DFT results

Compound & Space group & Case & Functional & Remark & Result \\
\hline
rhombohedral CdAlAsSe & R3m & - & evGW0 & - & calculated bandgap 2.4 eV \\
tetragonal ordered MgSe₀.₅S₀.₅ & P-4m2 & Naᵢ defect & a hydrogen-like model (on r2SCAN's band mass) & a hydrogen-like estimate & donor ionization energy 0.09 eV; depth of the defect's deepest level from the nearer band edge 0.09 eV \\